Calculated properties

Within PET-OMAD-S (machine-learned potential), the (0 0 1) surface plane of monoclinic Pt$_{5}$P$_{2}$ (C2/c) (3.7 Å film) is found to have a surface energy of 1.60 J/m².

Within WC, the (1 0 0) surface plane of tetragonal TiPtAuCu (I$\bar{4}$m2) (11.7 Å film) (remark: doubtful: it includes the strain energy of another functional's geometry) is found to have a surface energy of 2.00 J/m².

Within WC, the (0 1 0) surface plane of orthorhombic AgNi$_{2}$GaF$_{8}$ (Cmmm) (10.1 Å film) (remark: doubtful: it includes the strain energy of another functional's geometry) is found to have a surface energy of 0.45 J/m².

The (010) surface of InGaPSb (Cm) (10.6 Å film) was studied in PET-MAD-S 1.6+D3(BJ) (machine-learned potential), where its surface energy equals 0.65 J/m².